{"compound": "a free-standing (111) film of 5 cation layers cut from polar orthorhombic (Pca21) HfO2", "system": "polar axis c, with 3 H2O taken up on each face per 45 Å² cell", "method": "LDA on r2SCAN+rVV10 geometries", "remark": "the same calculation in r2SCAN+rVV10 missed its lab check; includes the effect of the field from its faces' net charge", "integral adsorption energy per H2O, starting from the uncovered film (negative for exothermic uptake) [eV]": -1.725}
{"compound": "additional ruthenium atom in the amorphous TiN matrix", "system": "inserted into the largest voids, then relaxed, average over sites", "method": "DFT (r2SCAN)", "remark": "not checked against measurements; a learned potential made the glass; the glass settled further at some sites", "E_sol (ref. bulk Ru) [eV]": 0.99}
{"compound": "Nb on W's site in free-standing monolayer WSe2 (2H) under 2% biaxial compression", "method": "hybrid DFT (HSE06)", "most stable charge state for EF at midgap [e]": -1, "most positive stable charge state [e]": 0.00, "lowest stable charge state [e]": -1}
{"compound": "Br-substituted, OH-terminated amorphous InGaZnO4 (rearranged, 6.9 OH nm⁻² replaced)", "system": "periodic surface cell, 1.16 nm² in area", "method": "r2SCAN+rVV10", "remark": "a rebuilt layer, which a real surface needn't reach; one patch of a glass that a learned potential made", "broken backbonds per supercell": 5}
{"compound": "α-cristobalite SiO2(101) with single silanols (one OH per surface Si) at 4.9 per nm²", "system": "reaction O-H* + PO(OMe)3 → O-PO(OMe)2* + MeOH (first ligand exchange), slab model with a 1.63 nm² lateral cell", "method": "RPBE//r2SCAN+rVV10", "remark": "not checked against measurements", "adsorption energy before reaction (negative if bound) [eV]": -0.22, "reaction energy from separated reactants to separated products [eV]": -0.12, "E(separated products, best site found) − E(separated reactants) [eV]": -0.13, "reaction energy excluding product desorption (separated reactants to adsorbed products) [eV]": 0.09, "desorption energy E_des (gaseous product) [eV]": -0.21}
{"compound": "c-silicon", "system": "(As_Si–V_Si) defect complex, charge 0, spin 1/2, about Cs symmetry, nucleus: Si with 4 Si at 2.36 Å, 5.92 Å from the atom with the most spin, mean of 2 alike", "method": "PBEsol on HSE06 geometries", "remark": "the isotropic part lacks core polarization", "²⁹Si Fermi contact term [MHz]": -13.1, "axial component b of the ²⁹Si hyperfine tensor (A∥ = a + 2b) [MHz]": -1.91}
{"compound": "Mn_1 on clean GaN(10-10)", "method": "transition-state theory on rev-vdW-DF2", "remark": "the same calculation in r2SCAN+rVV10 missed its lab check on barriers; the search for paths was incomplete; a saddle lies slightly off the traced path; the prefactor is assumed, and may be tenfold off", "single-path hopping rate in the most favourable direction at 25 °C [s⁻¹]": 2.3e+06, "single-path hopping rate in the most favourable direction at 100 °C [s⁻¹]": 5.7e+07, "single-path hopping rate in the most favourable direction at 250 °C [s⁻¹]": 2.4e+09, "single-path hopping rate in the most favourable direction at 400 °C [s⁻¹]": 2e+10}
{"compound": "β-Si3N4(0001) with 6.0 NH2 and 6.0 NH per nm²", "system": "Sn atom (in C6H18N3Sn; bonded to 3 N, and to N of the surface) of the adsorbed product of the step N-H* + Sn(NMe2)4 → N-Sn(NMe2)3* + HNMe2, coverage 0.67 per nm²", "method": "PBEsol ΔSCF on r2SCAN+rVV10 geometries", "remark": "not checked against measurements; the product may have lower forms", "core-level Sn 3d5/2 binding-energy shift (relative to Sn bonded to 4 N in gaseous Sn(NMe2)4) [eV]": -0.90}
{"compound": "reaction AlH(iPr-amd)* → AlH* + iPr-amd* on Al/Ni-terminated NiAl(110)", "system": "iPr-amd: N,N'-diisopropylacetamidinate", "method": "rev-vdW-DF2", "remark": "the saddle has no imaginary mode on a rigid slab", "Al–N distance in the transition state, breaking bond [Å]": 3.73, "q_ads(TS), net Bader charge [e]": -0.30, "zero-point energy correction to the forward activation energy [eV]": -0.04}
{"compound": "gas-phase dissociative ionization e⁻ + ScCl3(SMe2) → ScCl3 + Me2S⁺ + 2 e⁻", "method": "r2SCAN-D4//ωB97X-D3(BJ)", "remark": "not checked against measurements", "thermochemical threshold at 0 K [eV]": 9.74}
{"compound": "F-terminated β-Ga2O3(010) (11.6 F/nm²)", "system": "reaction Ga* + 3 F* + NMe3(g) → Ga vacancy + GaF3(NMe3)(g) at a top Ga atom (originally bonded to 3 F and 2 O), periodic surface cell, 1.37 nm² in area", "method": "rev-vdW-DF2//r2SCAN+rVV10", "remark": "not checked against measurements; the surface is metastable, as it has a lower form", "overall reaction energy, normalized per atom removed [eV]": 2.19}
{"compound": "hydroxylated α-Al2O3(0001), with 15.3 bridging OH per nm²", "system": "O atom (bonded to C and Sn; accepting an H bond from O; one of 4 alike) of intact adsorbed Sn(OMe)4, coverage 0.73 per nm²", "method": "PBEsol ΔSCF on r2SCAN+rVV10 geometries", "remark": "not checked against measurements", "core-level O 1s binding-energy shift (relative to O bonded to C and Sn in gaseous Sn(OMe)4) [eV]": -1.68}
{"compound": "4H-SiC(000-1) with all other sites capped by H", "system": "reaction SiH2(g) + CH3* → CH2(SiH3)* (insertion in a surface bond) at a surface C atom, H adsorbed on a neighbouring C atom, 0.98 nm² slab cell", "method": "ωB97M-V//r2SCAN+rVV10 with a CCSD(T) cluster correction", "remark": "not checked against measurements; a structure isn't fully relaxed", "adsorption energy before reaction (negative if bound) [eV]": -0.34, "reaction energy ΔE, separated reactants → product [eV]": -2.25}
{"compound": "H atom elimination from IrH(CO)3 upon gas-phase electron capture to leave the Ir(CO)3⁻ anion", "method": "ωB97M-V//ωB97X-D3(BJ)", "remark": "not checked against measurements", "thermochemical threshold at 0 K [eV]": 0.98}
{"compound": "gas-phase dissociation V(SiH3)3⁺ (rearranged) → V(SiH3)2 + SiH3⁺", "method": "ωB97M-V//ωB97X-D3(BJ)", "remark": "not checked against measurements", "ΔE_diss(0 K) [eV]": 3.83}
{"compound": "the reactant complex of the gas-phase oxidative addition Rh(acac) + HI → RhH(acac)I", "system": "triplet; acac: acetylacetonate", "method": "PW6B95-D3(BJ)//ωB97X-D3(BJ)", "remark": "not checked against measurements; a ground state's spin is unsure", "ΔH(298 K) relative to separated reactants [kJ mol⁻¹]": -72.4}
{"compound": "reaction Ir(C2H4)(acac)* → Ir(acac)* + C2H4* on Ir(111)", "system": "acac: acetylacetonate", "method": "harmonic transition-state theory on RPBE//rev-vdW-DF2", "remark": "the barrier may be too low, as DFT didn't follow the whole path", "log10 kf(200 °C) in s⁻¹": 3.1, "log10 kf(300 °C) in s⁻¹": 4.8, "log10 kf(400 °C) in s⁻¹": 6.0, "log10 of the site-normalized backward rate constant in s⁻¹ at unit coverages, 300 °C": 5.9}
{"compound": "h-BN-like AlN with 33.3% Ga substitution on the cation sublattice, layers constrained to be planar", "system": "fully relaxed, single Al32Ga16N48 SQS", "method": "DFT (r2SCAN)", "remark": "not checked against measurements", "energy above the wurtzite phase [meV per formula unit]": 357.4}
{"compound": "transition state of the gas-phase reaction Si(CH3)2(N(CH3)2)2 + Si(OH)2(OSiH3)2 → Si(CH3)2(N(CH3)2)(OSi(OH)(OSiH3)2) + HN(CH3)2", "system": "singlet path; second reactant: a molecular model of a geminal silanol; surface modeled: silica", "method": "ωB97X-D3(BJ)", "unsigned imaginary frequency νi [cm^-1]": 90, "Hirshfeld fragment charge (first reactant) [e]": 0.38}
{"compound": "Ni-site W at the (110) twin boundary in NiSi (MnP structure type)", "system": "ground-state solute position, one solute per 0.68 nm² of boundary", "method": "DFT (r2SCAN)", "minimum W-Si distance from the solute [Å]": 2.40, "minimum W-Ni distance from the solute [Å]": 2.61, "q_Bader of the W solute [e]": 0.21, "site volume of the W solute from Voronoi tessellation [Å³]": 12.6}
{"compound": "amorphous ternary oxide containing indium and gallium in a mole ratio of 1 to 1", "system": "Ga atom (bonded to 4 O and 1 H; to 5 O without the defect; 1.91 Å from the defect) at an O vacancy holding two H (charge 0; as two H on metals; the missing O was bonded to 1 In and 2 Ga; nearest metals Ga at 1.9 Å, Ga at 2.0 Å, In at 2.2 Å, In at 3.2 Å and Ga at 3.2 Å)", "method": "LAK on r2SCAN geometries", "remark": "such values missed their lab check; a learned potential made the glass", "⁷¹Ga quadrupolar coupling constant C_Q [MHz]": -20.7}
{"compound": "copper (Cu)", "space_group": "Fm-3m, cubic", "system": "free-standing 3.04 nm thick (100) film, conduction along [011] at 300 K, 17 atomic planes thick", "method": "DFT (r2SCAN)", "remark": "not checked against measurements", "ballistic conductance per unit width [G₀/nm]": 45.5, "ballistic conductance per unit cross-sectional area [×10¹⁵ S/m²]": 1.16, "ratio of ballistic conductance per cross-sectional area to that of the bulk": 0.988, "fraction of bulk conductivity at the same constant scattering time": 0.936}
{"compound": "a-InGaZnO (In:Ga:Zn = 2:1:1)", "system": "O atom (bonded to 4 In; 3.49 Å from the defect) at interstitial H (charge -1; as a hydroxyl; nearest metals Ga at 2.4 Å, In at 2.7 Å, In at 2.7 Å, In at 2.8 Å and In at 2.8 Å)", "method": "DFT (r2SCAN)", "remark": "not checked against measurements; a learned potential made the glass; metals trap two of the electrons, and in HSE06 such forms are almost never as stable as charge +1; without the cell's charged background, about 0.2 eV higher per unit of positive charge; with the core hole its sign may differ", "initial-state contribution to the O 1s binding energy shift from the average over O atoms in the defect-free film [eV]": 0.16, "O 1s binding energy shift in the initial-state approximation, relative to the same atom without the defect [eV]": -0.20}
{"compound": "the gas-phase insertion MoCl4 + SiF2 → Mo(SiClF2)Cl3", "method": "PBE0-D3(BJ)//ωB97X-D3(BJ)", "remark": "the same calculation in ωB97M-V missed its lab check on transition metals' reaction enthalpies", "molar reaction enthalpy ΔrH at T = 298 K [kJ mol⁻¹]": -163.0}